{"compound": "hexagonal ordered Sr0.5Ca0.5As", "space_group": "P-62m", "method": "r2SCAN + spin-orbit coupling", "remark": "The undoped crystal's own electrons and holes change the coefficient by 10 μV/K or more up to 10¹⁸ per cm³ at 300 K, up to 10¹⁹ at 600 K and up to 10²⁰ at 900 K, and the second set's often at heavier doping and lower temperature too. Those values, of which some even have their sign reversed, hang on the gap, and on giving electrons and holes the same relaxation time. r2SCAN usually makes a gap too narrow. HSE06 gives these bands a gap of 0.57 eV", "thermoelectric power of the undoped crystal parallel to the a axis at 300 K [μV K⁻¹]": 501, "thermoelectric power of the undoped crystal parallel to the a axis at 600 K [μV K⁻¹]": 323, "thermoelectric power of the undoped crystal parallel to the a axis at 900 K [μV K⁻¹]": 277, "intrinsic S_cc(300 K) [μV K⁻¹]": -521, "intrinsic S_cc(600 K) [μV K⁻¹]": -347, "intrinsic S_cc(900 K) [μV K⁻¹]": -284}
{"compound": "D022 NbAl3", "method": "r2SCAN + spin-orbit coupling", "remark": "The undoped crystal's own electrons and holes change the coefficient by 10 μV/K or more up to 10²¹ per cm³ at 300 K, up to 10²¹ at 600 K and up to 10²¹ at 900 K, and the second set's often at heavier doping and lower temperature too. Those values hang on the overlap, and on giving electrons and holes the same relaxation time. HSE06 gives these bands no gap", "intrinsic Seebeck coefficient at 300 K [μV K⁻¹]": 1, "intrinsic Seebeck coefficient at 600 K [μV K⁻¹]": 14, "intrinsic Seebeck coefficient at 900 K [μV K⁻¹]": 19}